Calculated properties

Bi2S2Se in Pnnm by PBEsol (remark: doubtful) => me* 0.16 m0
CoNi5Cu4 in P4/mmm, -0.8% [100] uniaxial strain by PBEsol (remark: doubtful) => spin polarisation in the vicinity of the Fermi level -32.68 %
C6H8N2 in P21/c, at p = 6 GPa by r2SCAN+D3(BJ) (remark: without LO-TO splitting) => maximum zone-center phonon frequency (no LO-TO splitting) 3196 cm-1
Sc2InGa2N5 in I4mm by PET-OMAD-S (machine-learned potential) => minimum optical phonon frequency ω_min at the Γ point (imaginary modes negative) -156.7 cm-1
MgHg4Zn3S8 in P3m1 by PBEsol => harmonic mean of the directional hole effective masses 0.206 m0
Hf2CoIn in P4/mmm by SCAN => total magnetic moment per atom 0.33 Bohr magnetons per atom
cotunnite (plumbous chloride) in Pnma, shear strain of +1.5% between the [010] and [100] directions by r2SCAN => mean nearest-neighbour (NN) spacing 2.851 Å, minimum first-shell coordination distance d_min of Pb 2.830 Å, maximum first-shell bond length around lead 3.135 Å
TlFeSe2 in C2/m, -2% [010] uniaxial strain by PBEsol (remark: not the ground state; doubtful) => average DOS within approximately ±0.2 eV of the Fermi level 0.635 states/eV per atom, strain energy 2.967 meV atom⁻¹, stress along the uniaxial loading direction (positive for tension) -2.021 GPa
PbZn3SSe3 in P3m1 by MS0 => harmonic mean of the directional hole effective masses 0.509 m0
Cd2GeSe4 in Aem2 by PET-OMAD-S (machine-learned potential) => volume 26.0 Å³/atom
Pd3Ni3Ag2AuSn6 in R3, ε_biax = +2% in the (10-10) plane, all other strains zero by r2SCAN => theoretical bandgap energy 0.00 eV
C6H4Br2O2Se in Pc, at p = 0.5 GPa by LDA => theoretical minimum direct band gap 2.890 eV